First-principles data

CaGa2P2 (P63/mmc) / DFT-r2SCAN / εs 16.1
high-pressure clinoenstatite (magnesium metasilicate) (C2/c) / DFT-r2SCAN / εs 7.3 [experiment: MgSiO3 (enstatite, Pbca): static permittivity = 8.23]